First-principles data

an adlayer of atomic I on Si-terminated CoSi2(111), 1.12 nm² cell by rev-vdW-DF2 (remark: not checked against measurements) => mean energy of formation per adsorbate from I2(g) at 0.9 per nm² -1.40 eV, mean energy of formation per adsorbate from I2(g) at 1.8 per nm² -1.40 eV, mean energy of formation per adsorbate from I2(g) at 2.7 per nm² -1.39 eV, mean energy of formation per adsorbate from I2(g) at 3.6 per nm² -1.38 eV, mean energy of formation per adsorbate from I2(g) at 4.5 per nm² -1.35 eV, mean energy of formation per adsorbate from I2(g) at 5.4 per nm² -1.29 eV
I adlayer on the mixed Co/Si-terminated CoSi(100) surface, cell cross-section 1.17 nm^2 by optB88-vdW//rev-vdW-DF2 (remark: not checked against measurements; at best metastable in rev-vdW-DF2) => mean energy of formation per adsorbate from I2(g) at 7.7 per nm² -1.14 eV